Simulation summary

Formula & Symmetry & Method & Enthalpy of formation [eV per atom] \\
\hline
NiSn2 & Cmce & r²SCAN & -0.09 \\
YSiB & P-6m2 & r²SCAN & -0.71 \\